We ran LDA on a sheet of GeSb2SeTe3 (remark: doubtful) and found that its ionization potential (IP) is 5.23 eV.
When Si2CGe (P3m1) (under uniaxial strain of -3.6% in the [0001] direction, other dimensions fixed) is calculated with GFN1-xTB (tight binding), the DOS within ~0.2 eV of E_F is 0.051 states/eV per atom, the energy difference ΔE with respect to the unstrained lattice is 18.76 meV/atom and the axial stress under uniaxial loading (tensile positive) is -10.31 GPa.